Computed values

HSE06 predicts that HgZn2S3 (Cc) has a hole Fermi surface complexity factor (HSE06) of 1.8, a mh* in the lightest direction (HSE06) of 0.57 m_0, a largest eigenvalue of the HSE06 hole effective mass tensor of 1.28 m_0, a minimum vertical separation between the two highest valence bands near the VBM (HSE06) of 0.02 eV, an assured hole complexity factor calculated with the HSE06 hybrid functional of 1.8 and an assured m*_DOS,h (HSE06) of 1.26 m_0.
r2SCAN+rVV10 predicts that a (110) slab of CdMgSe2 (I-42d) has an E_vac − E_VBM of 6.32 eV.
RPA, on RPBE's structures gives the (102) surface of Pt2ZnAl (P4/mmm) an E_ads(H) from the RPA of -0.25 eV.
r2SCAN gives the (130) surface of Pr2Pt3 (Cmce) an E_surf of 1.23 J/m2.